Calculated properties

r2SCAN meta-GGA gives CuCd₂InSe₄ [No. 8] (+2% biaxial strain in the (010) plane) a maximum first-shell Cd–neighbour separation r_max of 2.728 angstrom and an out-of-plane strain normal to (010) of -1.851 %.

HSE06 hybrid DFT gives ordered Cs₀.₅K₀.₅CdAs₀.₂₅P₀.₇₅ [No. 8] (at 0.5 GPa) a maximum first-shell Cd–neighbour separation r_max of 2.615 angstrom and a volume change of -1.839 %.

r2SCAN meta-GGA predicts that Pb₂CdS₃ [No. 71] (+3% biaxial strain in the (001) plane) has a maximum first-shell Cd–neighbour separation r_max of 3.037 angstrom and an out-of-plane strain normal to (001) of -2.184 %.

HSE06 hybrid DFT gives MgCd₂S₂Se [No. 44] a maximum first-shell Cd–neighbour separation r_max of 2.638 angstrom.

HSE06 hybrid DFT gives Ca₂Cd₃Se₄Te [No. 8] (+0.75% uniaxial strain along [100]) a maximum first-shell Cd–neighbour separation r_max of 3.051 angstrom and an average transverse strain of -0.211 %.